DFT results

Ca2Ta3C5 [P2/m] | r²SCAN | B0: 168 GPa
MoIn26SnP26 [F-43m] | r2SCANh | cell volume per atom: 25.9 Å^3/atom
TiBBi [Cmmm] | r²SCAN | formation energy from the elements: -0.50 eV atom⁻¹
Pd4GaAl4 [P-4c2] | r²SCAN | net magnetic moment μ: 0.00 μB/atom
Ti3Nb2N6 (0001) surface [P-3m1] | PET-MAD, on structures that it relaxed and DFT didn't (remark: on (0001), with the saddle 0.72 eV below the gas) | dissociative adsorption barrier of gas-phase H2O (MLIP, on MLIP-relaxed structures): 0.00 eV
Ca3Eu2C3P2 [Pnma] | r²SCAN | formation energy from the elements: -0.78 eV atom⁻¹
TaNi12CuZn2 (1 1 1) surface [I4/mmm] | r²SCAN | r2SCAN-calculated energy of nondissociative adsorption of N2: -0.75 eV
NaNdSe2 [R-3m] | r2SCAN+rVV10 | formation energy from the elements: -1.96 eV atom⁻¹
CsCl-type TiTc | r²SCAN | B0: 217 GPa
K3Sr5Ge4Ta4O24 [P4/mmm] | r²SCAN | formation energy from the elements: -2.72 eV atom⁻¹
ScZr2Al (1 1 1) surface [P4/mmm] | r²SCAN | workfunction: 3.97 eV
Na7Mg8CdOF23 (1 0 1) surface [Pm] | r2SCAN+rVV10 (remark: may be polar) | specific surface energy: 0.86 J/m²
CsTa13GaBi4 [Pmmm] | r²SCAN | calculated density: 12.56 g/cm3 | decomposition energy ΔEd (compound minus competing phases): 63 meV/atom | E_coh: 6.16 eV atom⁻¹ | total density of states (TDOS) at EF: 0.75 per eV per atom
RbTiO3 [P-1] | HSE06 | calculated direct gap Eg^dir: 4.67 eV | calculated SOC-corrected band gap: 4.65 eV
Ag11V4O16 [P-1] | r²SCAN | formation energy from the elements: -1.28 eV atom⁻¹
Y5W6O26 [P-1] | r2SCAN+U | formation energy from the elements: -2.79 eV atom⁻¹